Bi2Te2S on In2Se3-tet
functional: r2SCAN+rVV10
interface dipole barrier: -0.03 eV

cubic In2O3(100) with an α-W(100) overlayer
functional: r2SCAN+rVV10
potential step due to the interface dipole: -0.85 eV

triclinic HfZrO4(001) [baddeleyite (001)] with a tetragonal NbP(001) overlayer
functional: r2SCAN+rVV10
potential step due to the interface dipole: 0.34 eV

Cmc21 Cs2Se3(110) on R3m Sb2TeSe2(0001)
functional: r2SCAN+rVV10
potential step due to the interface dipole: -0.62 eV

cubic TiNiSn(110) with a γ-Mg2GeO4(110) overlayer
functional: r2SCAN+rVV10
potential step due to the interface dipole: -0.05 eV

hexagonal BN(0001) with a cubic BAs(111)B overlayer
functional: r2SCAN+rVV10
potential step due to the interface dipole: 0.28 eV

monoclinic Bi2Se3O10(100) with a tetragonal AgInSe2(101) overlayer
functional: r2SCAN+rVV10
potential step due to the interface dipole: 0.40 eV

bilayer with GaGeTe on top of SnS
functional: r2SCAN+rVV10
interface dipole barrier: -0.077 eV

tetragonal ZnGeP2(101) with a tetragonal ZnGeAs2(101) overlayer, lattice match 2
functional: r2SCAN+rVV10
interface dipole barrier: -0.38 eV

cubic Ag2O(100) with a rock-salt ThGe(100) overlayer
functional: r2SCAN+rVV10
potential step due to the interface dipole: -1.49 eV

cubic InSb(100) with a hexagonal AuSn(10-11) overlayer
functional: r2SCAN+rVV10
potential step due to the interface dipole: 0.14 eV

monoclinic HfZrO4(001) [ferroelectric hafnia (100)] with a hexagonal Ta2AlC(0001) overlayer
functional: r2SCAN+rVV10
potential step due to the interface dipole: 0.85 eV

trigonal SiO2(01-11) with a tetragonal ZrSiS(001) overlayer
functional: r2SCAN+rVV10
potential step due to the interface dipole: 0.29 eV

orthorhombic PdF4(010) with a tetragonal FePd(101) overlayer
functional: r2SCAN+rVV10
potential step due to the interface dipole: -5.05 eV

P4/nmm HfSiS(001) on I-43d Bi4Si3O12(100)
functional: r2SCAN+rVV10
potential step due to the interface dipole: 0.27 eV

cubic BaTe(100) with a C49 ZrSi2(010) overlayer
functional: r2SCAN+rVV10
potential step due to the interface dipole: 1.19 eV